## MgMo2Se4 (Fd-3m)
DFT (r2SCAN) results
remark: not the ground state
largest single-site spin moment (m_max): 2.481 μ_B